Calculated properties

Formula & Symmetry & System & Theory & Remark & Result \\
\hline
Sc-Rh-Pd compound Sc$_{4}$RhPd$_{3}$ & P4/mmm, tetragonal & (110)-oriented surface, 4.5 Å thick film & LDA & - & average DOS within approximately ±0.2 eV of the Fermi level 0.709 states/eV per atom \\
Ti-Ru-Rh-Al compound TiRuRhAl & F$\bar{4}$3m, cubic & (110)-oriented surface, 6.4 Å thick film & HSE06 & - & average DOS within approximately ±0.2 eV of the Fermi level 0.337 states/eV per atom \\
HfTaSnSe6 & Cm & sheet, 1 layer & r2SCAN+D3(BJ)-ATM+SOC & - & average DOS within approximately ±0.2 eV of the Fermi level 0.237 states/eV per atom \\
La-Pd-Ag compound La$_{3}$Pd$_{2}$Ag & R$\bar{3}$c, rhombohedral & (11$\bar{2}$0)-oriented surface, 11.5 Å thick film & r²SCAN & - & average DOS within approximately ±0.2 eV of the Fermi level 0.965 states/eV per atom \\
In$_{3}$S$_{2}$Se$_{2}$ (001) surface & C2/m, monoclinic & 19.9 Å thick film & MS-B86bl & - & average DOS within approximately ±0.2 eV of the Fermi level 0.204 states/eV per atom \\
V-Mn-Ru compound V$_{5}$MnRu$_{6}$ & Cmmm, orthorhombic & (010)-oriented surface, 18.9 Å thick film & PBEsol & not the ground state & average DOS within approximately ±0.2 eV of the Fermi level 1.032 states/eV per atom; spin polarisation near the Fermi level 5.75 %; highest spin magnetic moment among all atomic sites 3.358 Bohr magnetons \\
niobium selenide (Nb$_{3}$Se$_{2}$) & I4/mmm, tetragonal & atomically thin sheet, N = 3 layers & HSE06+D3(BJ) & - & average DOS within approximately ±0.2 eV of the Fermi level 0.300 states/eV per atom \\
V-W compound VW$_{8}$ & I4/mmm, tetragonal & - & SOGGA & - & average DOS within approximately ±0.2 eV of the Fermi level 0.416 states/eV per atom \\
Sb$_{2}$Sc$_{3}$Te (100) surface & C2/m, monoclinic & 14.5 Å thick film & PBEsol & - & average DOS within approximately ±0.2 eV of the Fermi level 0.429 states/eV per atom \\
Mn-Ni-Ga compound MnNi$_{2}$Ga$_{3}$ & P4/mmm, tetragonal & (110)-oriented surface, 3.9 Å thick film & r²SCAN & - & average DOS within approximately ±0.2 eV of the Fermi level 0.515 states/eV per atom; spin polarisation near the Fermi level -20.93 %; highest spin magnetic moment among all atomic sites 4.121 Bohr magnetons \\
Mg-Y-Cu compound Mg$_{3}$YCu$_{3}$ & P6$_{3}$/m, hexagonal & (0001)-oriented surface, 10.9 Å thick film & SOGGA & - & average DOS within approximately ±0.2 eV of the Fermi level 0.543 states/eV per atom \\
Mo-Rh compound MoRh$_{4}$ & I4/m, tetragonal & (110)-oriented surface, 12.8 Å thick film & r²SCAN & - & average DOS within approximately ±0.2 eV of the Fermi level 1.141 states/eV per atom \\
Ca4PdAu2Ag & R-3m & (11-20) surface, 5.0 Å film & HSE06 & - & average DOS within approximately ±0.2 eV of the Fermi level 0.387 states/eV per atom \\
TaNbVW & F-43m & (110) surface, 6.7 Å film & HSE06 & - & average DOS within approximately ±0.2 eV of the Fermi level 0.924 states/eV per atom \\
BaY3Ru & Pmma & (001) surface, 19.9 Å film & HISS & - & average DOS within approximately ±0.2 eV of the Fermi level 0.854 states/eV per atom \\
Ta-Nb-Ru-Cu compound Ta$_{2}$NbRu$_{2}$Cu & - & slab model of the (110) surface, with a thickness of about 8 Å & vdW-DF3-opt2 & - & average DOS within approximately ±0.2 eV of the Fermi level 0.670 states/eV per atom \\
barium platinum antimonide (BaPt$_{2}$Sb$_{2}$) & C2/m, monoclinic & (110)-oriented surface, 19.1 Å thick film & LDA & - & average DOS within approximately ±0.2 eV of the Fermi level 0.519 states/eV per atom \\
Ti-Mo-Ga compound Ti$_{3}$MoGa$_{2}$ & P4/mmm, tetragonal & (110)-oriented surface, 6.8 Å thick film & PBEsol & - & average DOS within approximately ±0.2 eV of the Fermi level 1.170 states/eV per atom \\
vanadium telluride (V$_{3}$Te$_{2}$) & I4/mmm, tetragonal & atomically thin sheet, N = 3 layers & rVV10 & - & average DOS within approximately ±0.2 eV of the Fermi level 0.780 states/eV per atom \\
Ag$_{2}$GeS$_{3}$ & Imm2, orthorhombic & - & PBEsol & - & average DOS within approximately ±0.2 eV of the Fermi level 0.095 states/eV per atom \\
Ca-Au-Ag-In compound Ca$_{3}$Au$_{2}$AgIn$_{3}$ & P$\bar{6}$2m, hexagonal & (10$\bar{1}$0)-oriented surface, 13.7 Å thick film & PBEsol & doubtful & average DOS within approximately ±0.2 eV of the Fermi level 0.495 states/eV per atom \\
NbWMo2 & Immm & (100) surface, 11.1 Å film & MS-B86bl & - & average DOS within approximately ±0.2 eV of the Fermi level 0.858 states/eV per atom \\
Zr-Ta-Rh compound Zr$_{2}$Ta$_{2}$Rh & I4/mmm, tetragonal & (110)-oriented surface, 9.4 Å thick film & vdW-DF-C09 & - & average DOS within approximately ±0.2 eV of the Fermi level 0.936 states/eV per atom \\
FePd2Cu & P4/mmm & - & PBEsol & - & average DOS within approximately ±0.2 eV of the Fermi level 0.697 states/eV per atom; average v$_{F}$ 4.255 10⁵ m/s; spin polarisation near the Fermi level -51.09 %; Hill shear modulus 68.52 GPa; polycrystalline Young's modulus (Hill) 183.1 GPa; single-crystal elastic constant C11 279.1 GPa \\
strontium ruthenium iridium silicide (SrRuIrSi$_{2}$) & I$\bar{4}$m2, tetragonal & (100)-oriented surface, 6.2 Å thick film & PBEsol & - & average DOS within approximately ±0.2 eV of the Fermi level 0.656 states/eV per atom \\
orthorhombic IrV (100) surface & - & 8.6 Å thick film & r²SCAN & - & average DOS within approximately ±0.2 eV of the Fermi level 1.109 states/eV per atom \\
Ta3Nb5 & P4/mmm & (110) surface, 9.3 Å film & HSE06 & - & average DOS within approximately ±0.2 eV of the Fermi level 1.034 states/eV per atom \\
Hf-Ta-Al compound HfTa$_{2}$Al$_{2}$ & - & slab model of the (100) surface, roughly 11 angstroms thick, using the ordered phase's crystallographic axes, outermost aluminum atoms replaced by magnesium & HSE06 & - & average DOS within approximately ±0.2 eV of the Fermi level 0.798 states/eV per atom \\
Pd-Ni compound PdNi$_{5}$ & P$\bar{6}$2m, hexagonal & (10$\bar{1}$0)-oriented surface, 15.1 Å thick film & LDA & - & average DOS within approximately ±0.2 eV of the Fermi level 1.890 states/eV per atom; spin polarisation near the Fermi level -84.82 %; highest spin magnetic moment among all atomic sites 0.762 Bohr magnetons \\
MgAgSn & I4/mmm & (110) surface, 9.0 Å film & LDA & - & average DOS within approximately ±0.2 eV of the Fermi level 0.282 states/eV per atom \\
PdNi & P3m1 & (11-20) surface, 6.6 Å film & r²SCAN & - & average DOS within approximately ±0.2 eV of the Fermi level 0.863 states/eV per atom; spin polarisation near the Fermi level -59.20 %; highest spin magnetic moment among all atomic sites 0.987 Bohr magnetons \\
layered perovskite Sr2RuO4 & I4/mmm & (100) surface, 7.7 Å film & HSE06 & - & average DOS within approximately ±0.2 eV of the Fermi level 0.355 states/eV per atom \\